Calculated properties

formula  case  method  remark  E_B(Si 2p3/2) (E_F = 0, calibrated to one experimental line) [eV]  Si 2p3/2 BE shift from the substrate signal [eV]  initial-state contribution to the Si 2p3/2 core-level shift relative to the substrate peak [eV]  relaxation contribution to the Si 2p3/2 chemical shift with respect to the substrate peak [eV]
adsorbate-free (111) surface of CoSi2 with Si/Co/Si as its top three atomic layers  surface Si atom (bonded to 3 Co and 2 Si, and to O of the adsorbate; level with the adsorbate-free surface's top heavy atom) beside intact adsorbed CO2, adsorption density 0.91 nm⁻²  r2SCAN ΔSCF on r2SCAN+rVV10 geometries  its lab check passed, but had no case like this  99.76  0.37  0.38  -0.01